Calculated properties

Compound & Space group & System & Functional & Remark & E$_{form}$ [eV/atom] & experimental value \\
\hline
B2 MgLa & Pm-3m & - & DFT-r2SCAN & doubtful: it includes the strain energy of another functional's geometry & -0.13 & formation enthalpy = -24.3 kJ/mol, or -0.126 eV/atom (298 K) \\
Mo$_{2}$SSe$_{3}$ & P2/m, no. 10 & - & r2SCAN+D3(BJ) & - & -0.83 & - \\
ZrTaC$_{2}$ & R-3m, no. 166 & - & DFT-PBE & doubtful: it includes the strain energy of another functional's geometry & -0.87 & - \\
AlGa$_{3}$O$_{6}$ & Cm, no. 8 & - & revPBE+D3 & - & -2.11 & - \\
In$_{2}$Ga$_{4}$N$_{3}$As$_{3}$ & Cm, no. 8 & - & r2SCAN+D3(BJ) & doubtful: it includes the strain energy of another functional's geometry & -0.10 & - \\
Pb$_{2}$CaWO$_{6}$ & I4/m, no. 87 & - & DFT-PBEsol & - & -2.03 & - \\
MgCdZn$_{2}$Ge$_{2}$O$_{8}$ & Imm2, no. 44 & - & DFT-PBEsol & - & -1.72 & - \\
Ti5CN4 & Immm & - & DFT-PBE & - & -1.59 & - \\
P2S3 & P-1 & - & PBE+D3(BJ) & - & -0.22 & P2S3 (phase not stated): formation enthalpy = -19.2 kcal/mol (relative to white phosphorus) \\
Pb2TiVO6 & P4/mmm & - & DFT-PBE & doubtful: it includes the strain energy of another functional's geometry & -2.03 & - \\
Bi$_{2}$Sb$_{4}$Se$_{9}$ & - & 2D form & rSCAN & doubtful: it includes the strain energy of another functional's geometry & -0.31 & - \\
MoSSe & P6$_{3}$mc, no. 186 & - & SevenNet-l3i5+D3(BJ) (machine-learned potential) & - & -0.84 & - \\
MgCdGe$_{2}$As$_{4}$ & I-4, no. 82 & - & PET-OMat-S (machine-learned potential) & - & -0.17 & - \\
LaNi$_{2}$Ge$_{2}$ & I4/mmm, no. 139 & - & DFT-PBEsol & - & -0.73 & - \\
Co$_{2}$SbAsS$_{2}$ & P2$_{1}$, no. 4 & - & DFT-PBE & doubtful: it includes the strain energy of another functional's geometry & -0.37 & - \\
Hf$_{2}$TiN$_{3}$ & Immm, no. 71 & - & PET-MAD-S 1.6 (machine-learned potential) & - & -1.93 & - \\
Mg$_{4}$Ti$_{2}$SiGeO$_{12}$ & R3, no. 146 & - & RPBE & doubtful: it includes the strain energy of another functional's geometry & -2.48 & - \\
NbCrGe & P-62m, no. 189 & - & PET-OMat-S (machine-learned potential) & - & -0.28 & - \\
AgCuF4 & P21/c & sheet, 1 layer & PBE+D3(BJ) & - & -1.12 & - \\
Mg$_{3}$O$_{2}$Se & P-3m1, no. 164 & - & SevenNet-l3i5 (machine-learned potential) & - & -1.88 & - \\
galena (PbS) & Fm-3m & - & DFT-PBEsol & - & -0.56 & formation enthalpy = -100.4 kJ/mol (298 K) \\
Li6VPO8 & Pm & - & r2SCAN+rVV10 & doubtful: it includes the strain energy of another functional's geometry & -2.62 & - \\
CaBe$_{2}$Ge$_{2}$ & P4/nmm, no. 129 & - & DFT (LDA) & doubtful: it includes the strain energy of another functional's geometry & -0.33 & - \\
Cd$_{2}$HgZnS$_{4}$ & P3m1, no. 156 & - & DFT-PBEsol & - & -0.53 & - \\